At the DFT-r2SCAN level, amorphous Fe60Co20B14Si6 (remark: a learned potential made the glass) shows a volumetric mass density of 7.461 g/cc, a mean coordination number of 12.3, a mean nearest-neighbour bond distance of 2.490 angstrom and a formation energy per atom of -0.00970 eV atom⁻¹. At the r2SCAN+rVV10 level, a-Si0.79P0.21Ox (remark: a learned potential made the glass) shows a volumetric mass density of 2.370 g/cc, a Young's modulus of elasticity of 67.8 GPa, a mean cation coordination number of 4.02, a mean nearest-neighbour bond distance of 1.606 angstrom and a formation energy per atom of -2.81 eV atom⁻¹. At the DFT-r2SCAN level, zirconium-hafnium-silicon amorphous alloy (80 at.% Zr, 10 at.% Hf and 10 at.% Si) (remark: a learned potential made the glass) shows a volumetric mass density of 7.007 g/cc, a mean coordination number of 12.1, a mean nearest-neighbour bond distance of 3.152 angstrom and a formation energy per atom of -0.0765 eV atom⁻¹. According to r2SCAN+rVV10, a-S0.7Se0.25As0.05 (remark: a learned potential made the glass) has a volumetric mass density of 2.714 g/cc, a Young's modulus of elasticity of 9.96 GPa, a mean coordination number of 2.05, a mean nearest-neighbour bond distance of 2.164 angstrom and a formation energy per atom of 0.0817 eV atom⁻¹. According to r2SCAN+rVV10, amorphous Ge30Sn25Zn25W20 oxide (remark: a learned potential made the glass) has a volumetric mass density of 5.579 g/cc, a Young's modulus of elasticity of 69.7 GPa, a mean cation coordination number of 4.78, a mean nearest-neighbour bond distance of 1.914 angstrom and a formation energy per atom of -1.82 eV atom⁻¹. According to r2SCAN+rVV10, a-Se0.32S0.28Ga0.25Si0.15 (remark: a learned potential made the glass) has a volumetric mass density of 3.571 g/cc, a Young's modulus of elasticity of 30.6 GPa, a mean coordination number of 2.97, a mean nearest-neighbour bond distance of 2.329 angstrom and a formation energy per atom of -0.554 eV atom⁻¹. At the r2SCAN+rVV10 level, a-Te0.64As0.21Si0.15 (remark: a learned potential made the glass) shows a volumetric mass density of 4.919 g/cc, a Young's modulus of elasticity of 17.4 GPa, a mean coordination number of 2.55, a mean nearest-neighbour bond distance of 2.603 angstrom and a formation energy per atom of 0.0674 eV atom⁻¹. At the DFT-r2SCAN level, Ca0.7Zr0.22La0.08 amorphous alloy (remark: a learned potential made the glass) shows a volumetric mass density of 2.563 g/cc, a mean coordination number of 12.2, a mean nearest-neighbour bond distance of 3.768 angstrom and a formation energy per atom of 0.168 eV atom⁻¹. At the r2SCAN+rVV10 level, amorphous Zn47Ge24Sn23In6 oxide (remark: a learned potential made the glass) shows a volumetric mass density of 5.703 g/cc, a Young's modulus of elasticity of 96.1 GPa, a mean cation coordination number of 4.80, a mean nearest-neighbour bond distance of 1.981 angstrom and a formation energy per atom of -1.69 eV atom⁻¹. At the r2SCAN+rVV10 level, amorphous Ge25Se40Te35 (remark: a learned potential made the glass) shows a volumetric mass density of 4.785 g/cc, a Young's modulus of elasticity of 17.4 GPa, a mean coordination number of 2.52, a mean nearest-neighbour bond distance of 2.509 angstrom and a formation energy per atom of -0.0802 eV atom⁻¹. According to DFT-r2SCAN, amorphous Zr53B25Nb14Al8 (remark: a learned potential made the glass) has a volumetric mass density of 6.205 g/cc, a mean coordination number of 11.5, a mean nearest-neighbour bond distance of 2.908 angstrom and a formation energy per atom of -0.195 eV atom⁻¹. According to r2SCAN+rVV10, amorphous lanthanum scandium oxynitride (La0.5Sc0.5O1.286N0.143) (remark: a learned potential made the glass) has a volumetric mass density of 5.295 g/cc, a Young's modulus of elasticity of 98.7 GPa, a mean cation coordination number of 6.07, a mean nearest-neighbour bond distance of 2.309 angstrom and a formation energy per atom of -3.50 eV atom⁻¹. At the r2SCAN+rVV10 level, amorphous silicon boron oxynitride (Si0.69B0.31O1.459N0.257) (remark: a learned potential made the glass) shows a volumetric mass density of 2.098 g/cc, a Young's modulus of elasticity of 54.4 GPa, a mean cation coordination number of 3.64, a mean nearest-neighbour bond distance of 1.578 angstrom and a formation energy per atom of -2.50 eV atom⁻¹. At the r2SCAN+rVV10 level, a-Ge0.49Se0.31S0.13Sb0.07 (remark: a learned potential made the glass) shows a volumetric mass density of 4.628 g/cc, a Young's modulus of elasticity of 33.4 GPa, a mean coordination number of 3.07, a mean nearest-neighbour bond distance of 2.468 angstrom and a formation energy per atom of -0.0967 eV atom⁻¹. According to r2SCAN+rVV10, amorphous Ge5Se65Te30 (remark: a learned potential made the glass) has a volumetric mass density of 4.789 g/cc, a Young's modulus of elasticity of 15.7 GPa, a mean coordination number of 2.17, a mean nearest-neighbour bond distance of 2.512 angstrom and a formation energy per atom of 0.0601 eV atom⁻¹. At the DFT-r2SCAN level, Ni0.42Cu0.3P0.18Au0.1 amorphous alloy (remark: a learned potential made the glass) shows a volumetric mass density of 9.463 g/cc, a mean coordination number of 11.4, a mean nearest-neighbour bond distance of 2.529 angstrom and a formation energy per atom of -0.169 eV atom⁻¹. At the r2SCAN+rVV10 level, a-B0.48Zn0.27Al0.25Ox (remark: a learned potential made the glass) shows a volumetric mass density of 3.223 g/cc, a Young's modulus of elasticity of 75.2 GPa, a mean cation coordination number of 3.80, a mean nearest-neighbour bond distance of 1.694 angstrom and a formation energy per atom of -2.50 eV atom⁻¹. At the r2SCAN+rVV10 level, a-S0.3Te0.26Ge0.23Sb0.21 (remark: a learned potential made the glass) shows a volumetric mass density of 4.805 g/cc, a Young's modulus of elasticity of 24.2 GPa, a mean coordination number of 2.74, a mean nearest-neighbour bond distance of 2.582 angstrom and a formation energy per atom of -0.0912 eV atom⁻¹. At the r2SCAN+rVV10 level, amorphous silicon aluminum oxynitride (Si0.61Al0.39O1.313N0.328) (remark: a learned potential made the glass) shows a volumetric mass density of 2.693 g/cc, a Young's modulus of elasticity of 126 GPa, a mean cation coordination number of 4.10, a mean nearest-neighbour bond distance of 1.719 angstrom and a formation energy per atom of -2.59 eV atom⁻¹. According to a learned potential, a-Al0.405Y0.36Si0.135Ti0.1Ox has a volumetric mass density of 3.867 g/cc, a number density of 78.78 atoms/nm³ and a mean cation coordination number of 5.297. According to a learned potential, a-S0.642Si0.19Te0.088Sb0.08 has a volumetric mass density of 2.570 g/cc and a number density of 33.04 atoms/nm³. At the r2SCAN+rVV10 level, a-LaScOx (La:Sc = 50:50) (remark: a learned potential made the glass) shows a volumetric mass density of 5.336 g/cc, a Young's modulus of elasticity of 104 GPa, a mean cation coordination number of 6.20, a mean nearest-neighbour bond distance of 2.302 angstrom and a formation energy per atom of -3.75 eV atom⁻¹. According to a learned potential, a-S0.672Ge0.18Se0.148 has a volumetric mass density of 2.575 g/cc, a number density of 33.51 atoms/nm³ and a mean coordination number of 2.364. At the r2SCAN+rVV10 level, amorphous Si50B44Na6 oxide (remark: a learned potential made the glass) shows a volumetric mass density of 2.173 g/cc, a Young's modulus of elasticity of 49.3 GPa, a mean cation coordination number of 3.70, a mean nearest-neighbour bond distance of 1.606 angstrom and a formation energy per atom of -2.77 eV atom⁻¹.